Computed values

| Formula | Symmetry | Case | Functional | Remark | Result |
|---|---|---|---|---|---|
| amorphous In-Ga-Zn oxide (In:Ga:Zn = 1:3:6) | - | In atom (bonded to 5 O; 3.26 Å from the defect) at an O vacancy (charge +2; the missing O was bonded to 2 Ga and 1 Zn; nearest metals Ga at 1.8 Å, Zn at 1.9 Å, Ga at 2.7 Å, In at 3.1 Å and Zn at 3.1 Å) | DFT-r2SCAN | not checked against measurements; a learned potential made the glass; without the cell's charged background, about 0.2 eV higher per unit of positive charge; with the core hole its sign may differ | In 1s XPS binding energy shift (initial-state approximation) referenced to the mean of all In sites in the defect-free film -0.43 eV; defect-induced initial-state shift in the In 1s binding energy of the same atom 0.01 eV |
| gaseous Mo(CO)4(NH3) | - | name: amminetetracarbonylmolybdenum | G0W0@ωB97X-D3(BJ)//ωB97X-D3(BJ) | not checked against measurements | electron binding energy of occupied level 13, numbered downward from the highest with degenerate levels taken together 18.5 eV; electron binding energy of occupied level 14, numbered downward from the highest with degenerate levels taken together 29.6 eV; electron binding energy of occupied level 15, numbered downward from the highest with degenerate levels taken together 33.0 eV; electron binding energy of occupied level 16, numbered downward from the highest with degenerate levels taken together 34.0 eV |
| uncovered (110) face of tungsten | - | C atom (bonded to 2 H, N and C) of intact adsorbed BuNH2, coverage 0.88 per nm² | r2SCAN+rVV10 | - | bonded C–H distance 1.10 Å; bonded C–N distance 1.49 Å; d(C–C) 1.51 Å; height above the topmost non-hydrogen atom of the adsorbate-free surface 3.2 Å |
| an O vacancy with added F near the interface of amorphous SiO2 on amorphous InGaZnO4 (model 2) | - | 5.7 Å into the amorphous SiO2 from interface 2 | DFT-HSE06 | one site in one model; a lower state of another sort isn't counted; not checked against measurements | F binding energy relative to interstitial F 5.4 Å into a-SiO2, positive if bound, EF at the VBM of a-InGaZnO4 2.76 eV; energy to release F to an interstitial site 5.4 Å into amorphous SiO2, Fermi level at mid-gap of amorphous InGaZnO4 4.07 eV |
| shorted MIM capacitor with a wurtzite Al0.67Sc0.33N(0001) dielectric and Pt(111) electrodes | - | 8 cation planes thick, ordered alloy with zigzag chains of the rarer cation, fcc Pt strained to fit the film, abrupt single-domain model, with W in place of the metal of the electrode's first plane at its top interface, polarized away from the top interface, planes counted from the interface that the polarization points away from | r2SCAN+rVV10 | not checked against measurements | DOS at the Fermi level in cation layer 7 0.0086 per eV per cation; DOS at the Fermi level in cation layer 8 0.021 per eV per cation |
| amorphous-phase Ga2O3 | - | O atom (neighbours Ga at 1.85 Å (which has 5 O), Ga at 1.90 Å (5 O), Ga at 1.94 Å (4 O); 2.62 Å from the defect) at interstitial H (charge -1; as H on metal; nearest metals Ga at 1.7 Å, Ga at 1.8 Å, Ga at 2.6 Å, Ga at 2.9 Å and Ga at 3.2 Å) | HSE06 ΔSCF on r2SCAN geometries | not checked against measurements; a learned potential made the glass; usually not the lowest form at this charge; without the cell's charged background, about 0.2 eV higher per unit of positive charge | ΔBE(O 1s) relative to the O mean in the defect-free film -0.72 eV |
| Nb ad-cluster of 6 atoms on Ag(111) | - | unreacted with the surface | DFT-PBEsol | the same calculation in r2SCAN+rVV10 missed its lab check | total energy difference, heaped or upright configuration minus flat-lying configuration 0.41 eV |
| GaP | - | Sn_{P} defect, charge +1, spin 1, about C3v symmetry, nucleus: P with 4 Ga at 2.34 to 2.36 Å, 3.9 Å from the atom with the most spin, mean of 3 alike | DFT-HSE06 | the ground state is unsure; the isotropic part lacks core polarization | A_iso(³¹P) 3.56 MHz; axial hyperfine parameter b of phosphorus-31 (with A∥ = a + 2b) 3.44 MHz |
| diamond cubic Si | Fd-3m | In on Si's site next to Te on Si's site, charge 0, spin 1/2, about C3v symmetry, nucleus: Si with 4 Si at 2.36 Å, 4.27 Å from the atom with the most spin, mean of 3 alike | PBEsol on HSE06 geometries | the cell is far too small for this state | spin-up minus spin-down electron count in the atom's Voronoi cell 0.004 electrons |
| SiO2/GaN system (polar GaN orientations) | - | O atom (bonded to 1 Si at 1.58 Å and 1 Ga at 1.85 Å with an angle of 115°; 2.6 Å from the defect's centre; 1.4 Å into the amorphous SiO2 from the interface at the N face (000-1) of GaN) at an O vacancy (charge 0; 1.7 Å into the amorphous SiO2 from the interface at the N face (000-1) of GaN) in a stack | PBEsol ΔSCF on HSE06 geometries | atoms' shifts narrowly missed their lab check; one small model of the interface | defect-induced shift in the O 1s binding energy of the same atom -0.22 eV; O 1s binding-energy shift excluding final-state screening, vs. the same atom with no defect -0.11 eV; core-hole screening contribution to the O 1s shift with respect to the same atom in the absence of the defect -0.11 eV |
| the gas-phase abstraction Ni(EtCp)2 + CH3 → Ni(cyclo[C(CH2CH2)CHCHCHCH])(EtCp) + CH4 | - | - | PW6B95-D3(BJ)//ωB97X-D3(BJ) | the same calculation in ωB97M-V missed its lab check on transition metals' reaction enthalpies | molar reaction enthalpy ΔrH at T = 298 K -20.1 kJ mol⁻¹ |
| an extra In atom in amorphous La2O3 | - | mean over cells' lowest sites | PBEsol on r2SCAN geometries | not checked against measurements; a learned potential made the glass; charge or spin leaves the guest in some cells; this method may prefer other sites | trap level Et − Ev (+/0) 2.69 eV |
| amorphous Al2O3 on amorphous InGaZnO4 | - | In on Al's site (charge 0; 5.1 Å into the amorphous Al2O3 from the interface; nearest its centre are In at 0.0 Å, O at 2.0 Å and O at 2.0 Å) in a stack | PBEsol on HSE06 geometries | atoms' shifts narrowly missed their lab check; one small model of the interface | defect-induced O 1s BE shift without final-state effects (one atom 2.0 Å from the defect center, 3rd highest signed value of the 3 site types there) 0.05 eV; initial-state O 1s core-electron binding energy shift (ΔCEBE) induced by the defect on one atom lying 2.0 Å from its centre, the 2nd of 3 classes at that radius from highest to lowest value 0.20 eV; initial-state ΔBE(O 1s) due to the defect (single atom, highest ΔBE of 3 site types 2.0 Å from defect center) 0.26 eV; initial-state O 1s BE shift due to the defect for the atom with the lower of 2 distinct values 2.1 Å from its center 0.37 eV; defect-induced O 1s core-level binding energy shift (initial-state approximation, single atom at 2.1 Å from the defect centre, higher-valued of 2 groups there) 0.75 eV; defect-induced initial-state Al 2p CLS of a single atom at 2.8 Å from the centre of the defect 0.11 eV |
| the aqueous cleavage of the B-O bond of BF2-OSi(OH)3 (a cluster model of borosilicate glass) by water (helped by NH3) | - | 3 further explicit waters, etchant at 1 mol/L, associative path | PBE0-D3(BJ)/SMD//B3LYP-D4 | this method missed its lab check; rough, as its top isn't a saddle | effective activation Gibbs energy at 25 °C (maximum rise above the lowest preceding minimum, reactants included) 80.3 kJ mol⁻¹; common logarithm of the transition-state theory (TST) rate per bond per second in 1 molar etchant at 25 °C -1.3 |
| vitreous La2O3 | - | one He atom, at one cell's lowest site, centred 0.63 Å from the nearest atom of the undisturbed glass, closest contact He to La 2.69 Å | rev-vdW-DF2 on r2SCAN+rVV10 geometries | not checked against measurements; a learned potential made the glass; bonds of the glass change; counted from a lower form of the glass | E(host + dissolved gas) − E(host) − E(free gas) 0.26 eV |
| Ge4Se3S | P-1 | interstitial Pt, an ordered alloy | DFT-HSE06 | - | nearest-neighbor Pt-S distance (charge state +2) 2.37 Å; nearest-neighbor Pt-S distance (charge state 0) 2.28 Å |
| splitting of CH2CCH* into CH2* and CHC* on the NiAl(100) surface with aluminum as the outermost layer | - | - | rev-vdW-DF2 | this method missed its lab check | activation energy (Ea) relative to the adsorbed reactant state 1.89 eV |
| amorphous InGaZnO4 of low density (5.24 g/cm³) | - | In atom (with a share of the trapped electrons; neighbours O at 2.07, 2.13 and 2.21 Å; nearest metal In at 2.84 Å; 1.78 Å from the defect) at an O vacancy with one H 4.2 Å away (charge -1; as H on metal; the missing O was bonded to 2 In and 1 Zn; the metals nearest to the vacant site are In at 1.6 Å, In at 1.8 Å, Zn at 2.2 Å, Zn at 2.6 Å and In at 3.4 Å) | DFT-r2SCAN | a learned potential made the glass; metals trap two of the electrons, and in HSE06 such forms are almost never as stable as charge +1 | increase in s-electron count within the atomic sphere relative to the same atom without the defect 0.13 |
| amorphous In-Zn oxide (In:Zn = 1:2) | - | Zn atom (bonded to 4 O at 1.90 to 2.08 Å), defect-free, quenched sample 7 | DFT-r2SCAN | such values missed their lab check; a learned potential made the glass | ⁶⁷Zn quadrupolar coupling constant C_Q 38.7 MHz; asymmetry parameter η of the electric field gradient tensor 0.13 |
| gas-phase ion-pair formation e⁻ + Hf(SiCl3)(NMe2)3 → Hf(SiCl3)(NMe2)2⁺ (rearranged) + NMe2⁻ + e⁻ | - | - | ωB97M-V//ωB97X-D3(BJ) | not checked against measurements | thermochemical threshold Eth(0 K) 9.05 eV |
| HCO(a) → CH(a) + O(a) on Ti5Si3(0001)-Si/Ti | - | - | harmonic transition-state theory on optB88-vdW//rev-vdW-DF2 | the same calculation in rev-vdW-DF2 missed its lab check on barriers; the program warned about an electronic state | log10(kf/s⁻¹) at 200 °C 9.6; log10(kf/s⁻¹) at 300 °C 10.2; log10(kf/s⁻¹) at 400 °C 10.7 |
| silicon adatom on platinum (100) | - | - | transition-state theory on RPBE with r2SCAN+rVV10's prefactor | the same calculation in r2SCAN+rVV10 missed its lab check on barriers | k_hop per path along the easiest direction (T = 25 °C) 2.3e-12 s⁻¹; k_hop per path along the easiest direction (T = 100 °C) 2e-07 s⁻¹; k_hop per path along the easiest direction (T = 250 °C) 0.084 s⁻¹; k_hop per path along the easiest direction (T = 400 °C) 110 s⁻¹ |
| reaction CO* → C* + O* on Ru/Si-terminated CsCl-type RuSi(110) precovered with 14.4 Si per nm² | - | 0.97 nm² cell | harmonic transition-state theory on r2SCAN+rVV10//rev-vdW-DF2 | the same calculation in rev-vdW-DF2 missed its lab check on clean surfaces' barriers; the surface itself rearranges | common logarithm of the rate constant of the back reaction in s⁻¹ per site, at 300 °C and unit coverages -16.4; log10 of the reactive sticking coefficient at 300 °C -8.6 |
| WSe2 | P6_3/mmc | 2H polytype, in tension along [0001], other stresses relaxed | rev-vdW-DF2 | not checked against measurements | engineering strain corresponding to the ideal tensile strength 11.9 % |